Computed values

At the r2SCAN+rVV10 level, ordered HgTe0.8Se0.2 in I-4 shows a bulk modulus of 45 GPa.
At the r2SCAN+rVV10 level, calcium gallium nitride (Ca3Ga3N5) in P-1 shows a bulk modulus of 113 GPa.
According to r2SCAN meta-GGA, manganese nickel antimonide (MnNi12Sb3) in P4/mmm has a bulk modulus of 185 GPa.
At the r2SCAN+rVV10 level, bismuth gallium oxide (Bi5Ga2O12) in C2/m shows a bulk modulus of 138 GPa.
At the r2SCAN meta-GGA level, titanium copper silicide (TiCuSi) in Pnma shows a bulk modulus of 161 GPa.
At the r2SCAN+rVV10 level, Bi3SbSe6 in R3m shows a bulk modulus of 34 GPa.
At the r2SCAN meta-GGA level, zirconium titanium carbide (ZrTiC) in Imma shows a bulk modulus of 137 GPa.
According to r2SCAN meta-GGA, intermetallic ZrNi2Rh in P4/mmm has a bulk modulus of 196 GPa.
At the r2SCAN meta-GGA level, CaZnSi in P-6m2 shows a bulk modulus of 60 GPa.
According to r2SCAN meta-GGA, Y4AsSe3 in I4/mmm has a bulk modulus of 83 GPa.
According to r2SCAN meta-GGA, stannite Cu2ZnGeS4 in I-42m has a bulk modulus of 83 GPa.
At the r2SCAN meta-GGA level, yttrium cobalt germanide (Y3Co2Ge4) in C2/m shows a bulk modulus of 97 GPa.
In experiments on CdTe (F-43m), the bulk modulus is 42 GPa (zincblende). At the r2SCAN meta-GGA level, cubic CdTe shows a bulk modulus of 40 GPa.
At the r2SCAN meta-GGA level, strontium ruthenium oxide (Sr4Ru2O9) in P321 shows a bulk modulus of 95 GPa.
At the r2SCAN+rVV10 level, gadolinium ruthenium oxide (Gd3RuO7) in Cmcm shows a bulk modulus of 151 GPa.
At the r2SCAN+rVV10 level, scandium sulfide (Sc4S) in R-3m shows a bulk modulus of 67 GPa.